Computed values

tantalum-doped rutile GeO2 (P42/mnm), 6.25% Ge-site substitution, 2.2×10²¹ cm⁻³, periodic array of neutral dopants, at the undoped r2SCAN lattice, no spin-orbit coupling by LAK on r2SCAN geometries (remark: not checked against measurements) => magnetic moment per dopant 0.99 μB, magnetic moment on Ta 0.70 μB, magnetic moment on Ta's neighbors -0.05 μB
2H-MoSe2 (P63/mmc) with Br on 1% of the Se sites (3.2×10²⁰ cm⁻³), bulk layered crystal, periodic array of neutral dopants, at the undoped r2SCAN+rVV10 lattice, no spin-orbit coupling by LAK on r2SCAN+rVV10 geometries (remark: not checked against measurements; its carriers are neither clearly free nor bound) => magnetic moment per dopant 0.88 μB, magnetic moment on Br 0.02 μB, magnetic moment on Br's neighbors 0.85 μB
F-43m GaAs host with manganese incorporated at 3.12% of the gallium lattice positions (6.9×10²⁰ cm⁻³), periodic array of neutral dopants, at the undoped r2SCAN lattice, site symmetry -43m, no spin-orbit coupling by TASK on r2SCAN geometries (remark: not checked against measurements) => magnetic moment per dopant 4.05 μB, magnetic moment on Mn 4.27 μB, magnetic moment on Mn's neighbors -0.26 μB
c-BN:Ge (F-43m) with Ge_N on 3.12% of N sites, 2.7×10²¹ cm⁻³, periodic array of neutral dopants, at the undoped r2SCAN lattice, site symmetry 3m, no spin-orbit coupling by r2SCAN meta-GGA (remark: not checked against measurements; another form is close in energy, and other methods may prefer it) => magnetic moment per dopant 1 μB, magnetic moment on Ge 0.29 μB, magnetic moment on Ge's neighbors 0.28 μB
α-Ga2O3:Mo (R-3c) with 1.56% of Ga replaced by Mo (6.5 × 10^20 cm^-3), periodic array of neutral dopants, at the undoped r2SCAN lattice, no spin-orbit coupling by r2SCAN meta-GGA (remark: not checked against measurements) => magnetic moment per dopant 3 μB, magnetic moment on Mo 2.48 μB, magnetic moment on Mo's neighbors 0.13 μB
F-43m AlP host with germanium incorporated at 3.12% of the phosphorus lattice positions (7.6×10²⁰ cm⁻³), periodic array of neutral dopants, at the undoped r2SCAN lattice, site symmetry -43m, no spin-orbit coupling by TASK on r2SCAN geometries (remark: not checked against measurements; another form is close in energy, and other methods may prefer it; its carriers are neither clearly free nor bound) => magnetic moment per dopant 0.99 μB, magnetic moment on Ge 0.19 μB, magnetic moment on Ge's neighbors 0.08 μB
HfS2 (P-3m1) with P on 5.56% of the S sites (1.7×10²¹ cm⁻³), bulk layered crystal, periodic array of neutral dopants, at the undoped r2SCAN+rVV10 lattice, no spin-orbit coupling by r2SCAN on r2SCAN+rVV10 geometries (remark: not checked against measurements; its carriers are neither clearly free nor bound) => magnetic moment per dopant 0.25 μB, magnetic moment on P 0.07 μB, magnetic moment on P's neighbors 0.01 μB
crystalline GaAs (F-43m) containing 6.25 Zr_Ga impurities per hundred Ga sites (1.4×10²¹ cm⁻³), periodic array of neutral dopants, at the undoped r2SCAN lattice, no spin-orbit coupling by HSE06 on r2SCAN geometries (remark: not checked against measurements) => magnetic moment per dopant 1 μB, magnetic moment on Zr 0.51 μB, magnetic moment on Zr's neighbors -0.05 μB
InGaZnO4 (R3m) with V on 11.1% of the Zn sites (1.4×10²¹ cm⁻³), crystal with Ga and Zn in separate layers, periodic array of neutral dopants, at the undoped r2SCAN lattice, no spin-orbit coupling by LAK on r2SCAN geometries (remark: not checked against measurements) => magnetic moment per dopant 2.01 μB, magnetic moment on V 1.85 μB, magnetic moment on V's neighbors -0.01 μB
Be-substituted 4H-SiC (P63mc, 2.78% of C atoms replaced, dopant density 1.3×10²¹ cm⁻³), periodic array of neutral dopants, site beside 4 Si (quasi-cubic), at the undoped r2SCAN lattice, site symmetry 3m, no spin-orbit coupling by LAK on r2SCAN geometries (remark: not checked against measurements; another form is close in energy, and other methods may prefer it) => magnetic moment per dopant 2 μB, magnetic moment on Be 0.42 μB, magnetic moment on Be's neighbors 0.41 μB
Te-substituted AlN (P63mc, N-site dopant fraction 1.39%, dopant density 6.7×10²⁰ cm⁻³), periodic array of neutral dopants, at the undoped r2SCAN lattice, site symmetry m, no spin-orbit coupling by r2SCAN meta-GGA (remark: not checked against measurements) => magnetic moment per dopant 1 μB, magnetic moment on Te 0.00 μB, magnetic moment on Te's neighbors 0.14 μB
bromine-doped 2H-MoS2 (P63/mmc) at a doping level of 7.7×10²⁰ atoms/cm³ (2.08% S-site substitution), bulk layered crystal, periodic array of neutral dopants, at the undoped r2SCAN+rVV10 lattice, site symmetry 3m, no spin-orbit coupling by LAK on r2SCAN+rVV10 geometries (remark: not checked against measurements; another form is close in energy, and other methods may prefer it) => magnetic moment per dopant 0.99 μB, magnetic moment on Br 0.04 μB, magnetic moment on Br's neighbors 0.91 μB
MgZnO2 (Pmc21) with W on 6.25% of the Mg sites (1.3×10²¹ cm⁻³), ordered alloy, periodic array of neutral dopants, at the undoped r2SCAN lattice, site symmetry m, no spin-orbit coupling by TASK on r2SCAN geometries (remark: not checked against measurements; another form is close in energy, and other methods may prefer it) => magnetic moment per dopant 2 μB, magnetic moment on W 1.61 μB, magnetic moment on W's neighbors 0.13 μB
arsenic-doped 2H-MoTe2 (P63/mmc) at a doping level of 4.1×10²⁰ atoms/cm³ (1.56% Te-site substitution), bulk layered crystal, periodic array of neutral dopants, at the undoped r2SCAN+rVV10 lattice, no spin-orbit coupling by LAK on r2SCAN+rVV10 geometries (remark: not checked against measurements) => magnetic moment per dopant 0.80 μB, magnetic moment on As 0.07 μB, magnetic moment on As's neighbors 0.28 μB
rhenium-doped 2H-MoS2 (P63/mmc) at a doping level of 5.8×10²⁰ atoms/cm³ (3.12% Mo-site substitution), bulk layered crystal, periodic array of neutral dopants, at the undoped r2SCAN+rVV10 lattice, no spin-orbit coupling by LAK on r2SCAN+rVV10 geometries (remark: not checked against measurements) => magnetic moment per dopant 0.73 μB, magnetic moment on Re 0.29 μB, magnetic moment on Re's neighbors 0.02 μB
4H polytype of SiC (P6₃mc) in which thallium occupies 1.56% of the carbon sites (7.6×10²⁰ dopants per cm³), periodic array of neutral dopants, site beside 4 Si (hexagonal), at the undoped r2SCAN lattice, site symmetry 3m, no spin-orbit coupling by HSE06 on r2SCAN geometries (remark: not checked against measurements; another form is close in energy, and other methods may prefer it) => magnetic moment per dopant 1 μB, magnetic moment on Tl 0.22 μB, magnetic moment on Tl's neighbors 0.19 μB
AlN (P63mc) with Se on 2.78% of the N sites (1.3×10²¹ cm⁻³), periodic array of neutral dopants, at the undoped r2SCAN lattice, site symmetry m, no spin-orbit coupling by LAK on r2SCAN geometries (remark: not checked against measurements) => magnetic moment per dopant 1 μB, magnetic moment on Se 0.00 μB, magnetic moment on Se's neighbors 0.13 μB
c-BN:C (F-43m) with C_B on 6.25% of B sites, 5.3×10²¹ cm⁻³, periodic array of neutral dopants, at the undoped r2SCAN lattice, site symmetry 3m, no spin-orbit coupling by HSE06 on r2SCAN geometries (remark: not checked against measurements) => magnetic moment per dopant 1 μB, magnetic moment on C 0.44 μB, magnetic moment on C's neighbors 0.13 μB
bulk AlN (P63mc) in which tellurium occupies 2.78% of the nitrogen positions (impurity density 1.3×10²¹ cm⁻³), periodic array of neutral dopants, at the undoped r2SCAN lattice, site symmetry m, no spin-orbit coupling by LAK on r2SCAN geometries (remark: not checked against measurements) => magnetic moment per dopant 1 μB, magnetic moment on Te 0.00 μB, magnetic moment on Te's neighbors 0.14 μB
F-43m ZnSe host with copper incorporated at 3.12% of the zinc lattice positions (6.9×10²⁰ cm⁻³), periodic array of neutral dopants, at the undoped r2SCAN lattice, no spin-orbit coupling by LAK on r2SCAN geometries (remark: not checked against measurements; its carriers are neither clearly free nor bound) => magnetic moment per dopant 0.98 μB, magnetic moment on Cu 0.30 μB, magnetic moment on Cu's neighbors 0.24 μB
c-BN:Cd (F-43m) with Cd_B on 6.25% of B sites, 5.3×10²¹ cm⁻³, periodic array of neutral dopants, at the undoped r2SCAN lattice, no spin-orbit coupling by HSE06 on r2SCAN geometries (remark: not checked against measurements; its carriers are neither clearly free nor bound) => magnetic moment per dopant 1 μB, magnetic moment on Cd 0.13 μB, magnetic moment on Cd's neighbors 0.49 μB